Computed values

1. Sr3ScSb3 (space group P21/c), (010) surface, ending in Sb over Sr, half a plane of Sr, half a plane of Sr and ScSb2: r2SCAN+rVV10 isotropic surface stress f (tensile positive) 0.0 N/m
2. Ir0.25Sn0.75O2 (space group P42/mnm), randomly substituted solid solution: r2SCAN (remark: Its Ir was calculated without spin, though such an ion may have a moment. In our three tests the state with spin was the lower, so these values may be a wrong state's) volume 11.8 Å³ per atom
3. As4Cu2ScY(102) surface (space group P4mm), top layer a half layer of As, then Cu: r2SCAN vacuum work function 4.23 eV
4. In3GaSb4 (space group I-42m), (110) surface, ending in InGaSb2 over Sb, from the bulk band edges: HSE06 electron affinity χ 4.41 eV